Computed values

[r2SCAN+rVV10 with HSE06 band edges] orthorhombic La2S3 (Pnma, no. 62), hafnium on the lanthanum site, 4c (0.26, 0.25, 0.96): transition level above valence band (+1/0) = 1.71 eV, transition level below conduction band (+1/0) = 0.02 eV
[r2SCAN+rVV10] monoclinic TaMnS4 (C2/m, no. 12): nearest neighbours (Mn–S) = 2.39 Å, nearest neighbours (Ta–S) = 2.41 Å
[r²SCAN] zircon-type CrDyO4: formation energy = -2.9 eV per atom
[r²SCAN] monoclinic V5Se4 (C2/m, no. 12), neutral selenium-site vacancy, Wyckoff position 4i (0.26, 0, 0.19), Se-rich limit: formation energy = 4.0 eV